{"compound": "cubic Cs₂PbBr₆", "space_group": "Fm-3m", "method": "DD-RSH-CAM with spin-orbit coupling", "computed excess of the least direct gap over the band gap by DD-RSH-CAM [eV]": 0.00}
{"compound": "tetragonal Zn₄TeSe₂S", "space_group": "I-42m", "system": "(110) facet", "method": "band alignment in G0W0 (on r2SCAN's bands)", "ionisation energy by G0W0 [eV]": 6.69, "electron affinity by G0W0 [eV]": 3.96}